First-principles data

Crystal, Space group, System, Theory, Result
BaAl₂Sn₂, "P4/nmm, No. 129", -, PBEsol, density of states within about 0.4 eV of the Fermi level 0.369 states/eV per atom
Ag₂Cu₅Al₅, "P3m1, No. 156", "neutral V_Ag center (next to 9 Ag and 3 Al), 48-atom cell", HISS, density of states within about 0.4 eV of the Fermi level 0.241 states/eV per atom
W₂Ir₃Co₃, "Amm2, No. 38", -, BEEF-vdW, density of states within about 0.4 eV of the Fermi level 0.704 states/eV per atom; spin polarisation near the Fermi level -2.10 %; largest spin moment on one atom 0.768 μB
IrCoSi, P4/nmm, -, PBEsol, density of states within about 0.4 eV of the Fermi level 1.117 states/eV per atom
SrAg₄, "I4/mmm, No. 139", "neutral V_Ag center (5-fold site), 25-atom cell", WC, density of states within about 0.4 eV of the Fermi level 0.348 states/eV per atom
Ca₃Cu, "P4/mmm, No. 123", "Zr_Ca center (12-fold site), 1 in 24", r²SCAN+SOC, density of states within about 0.4 eV of the Fermi level 0.958 states/eV per atom
AuIn₃SnSb, "Pmm2, No. 25", "Ge_Sn center, 1 in 4", HSE06, density of states within about 0.4 eV of the Fermi level 0.420 states/eV per atom
Rh3CuAl4, Pmmm, "neutral Al vacancy (next to 4 Cu and 4 Rh), 32-atom cell", r2SCAN, density of states within about 0.4 eV of the Fermi level 0.380 states/eV per atom